Computed values

tetragonal Ni₄AuAl₅ in P4/mmm by r2SCAN → bulk modulus 169 GPa
tetragonal BaSrMnCu₂As₂O₂ in I4mm by r2SCAN → bulk modulus 82 GPa
rhombohedral Pd₆Au₂BP in R-3 by r2SCAN → bulk modulus 166 GPa
trigonal MnPS₃ in P-31m by r2SCAN+rVV10 → bulk modulus 31 GPa
Ca3Cu2 in P4/mbm by r2SCAN → bulk modulus 34 GPa
rhombohedral Ta₂VSe₄S₂ in R3m by r2SCAN+rVV10 → bulk modulus 48 GPa
InVO(PO4) in P-1 by r2SCAN+U → bulk modulus 114 GPa
hexagonal Ti₄C₂SbP in P-6m2 by r2SCAN → bulk modulus 166 GPa
BaLa5In6 in P2/m by r2SCAN → bulk modulus 40 GPa
tetragonal Nb₂Ni₉Au in P4/mmm by r2SCAN → bulk modulus 217 GPa
Mo5Ge3 in I4/mcm by r2SCAN → bulk modulus 231 GPa
monoclinic Fe₅O₈ in C2/m by r2SCAN+U → bulk modulus 145 GPa
trigonal Mg₆IrPt₂ in P-3m1 by r2SCAN → bulk modulus 86 GPa
La6NiGe2S14 in P3 by r2SCAN → bulk modulus 63 GPa
monoclinic Pd₈Al₂Te in C2/m by r2SCAN → bulk modulus 133 GPa
orthorhombic AgCrSnSe₃ in Cmcm by r2SCAN → bulk modulus 45 GPa